Computed values

Formula  Space group  Functional  Result
Ba3PtSe2  Immm  r²SCAN+rVV10  bulk modulus divided by modulus of rigidity 1.82; P-wave velocity VP 3.41 km s⁻¹; transverse speed of sound 1.92 km s⁻¹; average speed of sound 2.14 km s⁻¹; TD 195 K; minimum phonon thermal conductivity 0.38 W/(m·K)
C5H7N9  Pc  r²SCAN+rVV10  elastic constant C44 5.7 GPa; elastic constant C55 20.6 GPa; elastic constant C66 4.1 GPa; elastic constant C15 13.9 GPa; elastic constant C25 11.5 GPa; elastic constant C35 11.1 GPa
Li3LuBr6  C2  r²SCAN+rVV10  ΔE_hull 1 meV atom⁻¹; E_coh 3.70 eV per atom; ρ 4.47 g/cm3
LaMg4Pd2  P42/mnm  DFT-r2SCAN  5d orbital population per La atom (occupied states) 2.4; barycentre of the filled part of the La 5d band referenced to the Fermi energy -2.03 eV; 4f orbital population per La atom (occupied states) 0.2; barycentre of the filled part of the La 4f band referenced to the Fermi energy -1.75 eV; 4d orbital population per Pd atom (occupied states) 9.6; barycentre of the filled part of the Pd 4d band referenced to the Fermi energy -3.22 eV